Simulation summary

- YScAl2N4 (yttrium scandium aluminum nitride) in #166, (11-20) face, 6.2 Å thick layer: GGA-PBEsol E_surf 2.08 J/m2
- zinc-blende aluminum antimonide(110) slab, 8.8 Å thick layer: r²SCAN E_surf 0.65 J/m2
- silver tantalate(11-20) slab in #167, 10.9 Å thick layer: PET-OMat-S (machine-learned potential) E_surf 0.63 J/m2
- intermetallic Fe2CoNi(110) slab in #123, 4.1 Å thick layer: MEAM (force field) E_surf 1.95 J/m2
- GeSiN2O(010) slab in #8, 7.5 Å thick layer: PBE+D3 (remark: doubtful: it includes the strain energy of another functional's geometry) E_surf 1.96 J/m2
- cubic scandium nitride(001) slab, 4.5 Å thick layer: GGA-PBE E_surf 1.17 J/m2
- ZnPtAs2 (zinc platinum arsenide) in #160, (11-20) face, 8.0 Å thick layer: GGA-PBE (remark: doubtful: it includes the strain energy of another functional's geometry) E_surf 0.00 J/m2
- GaAl2AsSb2 in Imm2, (100) surface, 8.5 Å film: r2SCAN+D3(BJ) (remark: doubtful: it includes the strain energy of another functional's geometry) E_surf 0.76 J/m2
- Hg2STe(11-20) slab in #160, 8.8 Å thick layer: r²SCAN E_surf 0.09 J/m2
- copper diphosphide(110) slab in #14, 7.1 Å thick layer: PET-OMAD-S+D3(BJ) (machine-learned potential) E_surf 1.21 J/m2
- InGaAsSb in R3m, (11-20) surface, 6.6 Å film: GGA-PBE E_surf 0.47 J/m2
- TaNbO5 in Cm, (010) surface, 7.7 Å film: SevenNet-l3i5 (machine-learned potential) E_surf 0.64 J/m2
- alpha-quartz silica(0001) slab in #154, 10.9 Å thick layer: r²SCAN E_surf 2.59 J/m2 [experiment: SiO2 (quartz, P3121): mean surface energy = 0.78 J/m² (powder)]
- Ta5NbN6 (tantalum niobium nitride) in #189, (10-10) face, 4.5 Å thick layer: rev-vdW-DF2 (remark: doubtful: it includes the strain energy of another functional's geometry) E_surf 3.67 J/m2
- GeSiO4 in Cmmm, (010) surface, 9.3 Å film: rev-vdW-DF2 (remark: doubtful: it includes the strain energy of another functional's geometry) E_surf 1.39 J/m2
- Al4GaPAs4(11-20) slab in #160, 8.0 Å thick layer: PBEsol+D3(BJ)-ATM E_surf 1.04 J/m2